Computed values

Compound, Case, Method, Shortest B-Mo distance from the solute [Å], Bader charge of the B solute [e], Voronoi volume of the B solute [Å³]
B at the Σ9 (221)[1-10] symmetric tilt grain boundary in bcc Mo, "most stable site, one solute atom per 0.89 nm²", DFT (r2SCAN), 2.20, -0.90, 12.3